Computed values

1. Sn3Ag2Ca [P6/mmm]: RPA@r2SCAN (remark: doubtful: it includes the strain energy of another functional's geometry) E_form -0.08 eV per atom
2. SnGa2In [Fm-3m]: LAK E_form 0.23 eV per atom
3. Cu2BaBP [I4mm]: hybrid DFT (HSE06) E_form -0.05 eV per atom
4. WHfVC3 [P-3m1]: PET-OMAD-S (machine-learned potential) E_form -0.46 eV per atom
5. GaIn4As3P2 [R3m]: vdW-DF2 E_form -0.22 eV per atom
6. ZnPt4Ba [F-43m]: DFT (r2SCAN) E_form -0.45 eV per atom
7. MoNb2TiN4 [Pmm2]: mBEEF E_form -1.11 eV per atom
8. β-NbNO: DFT (LDA) E_form -2.13 eV per atom
9. SnAgScS3 [Cmc21]: r2SCAN+rVV10 E_form -1.16 eV per atom
10. Cu4Ni [I4/m]: mBEEF E_form 0.02 eV per atom
11. LiAt (lithium astatide) [F-43m]: hybrid DFT (HSE06) E_form -1.43 eV per atom
12. CaAl2Te4 [P4/nbm]: SevenNet-l3i5 (machine-learned potential) E_form -0.80 eV per atom